[hybrid DFT (HSE06)] PtRb2As2 (Cmcm): calculated band gap Eg = 1.3 eV